First-principles data

- triclinic C22H28I2N4O2PtS2 (P-1): r2SCAN+rVV10 mean Bader basin volume (N) 13.0 Å³, mean Bader basin volume (H) 6.2 Å³, mean Bader basin volume (Pt) 23.9 Å³, mean Bader basin volume (C) 9.6 Å³, mean Bader basin volume (O) 18.0 Å³, mean Bader basin volume (S) 26.9 Å³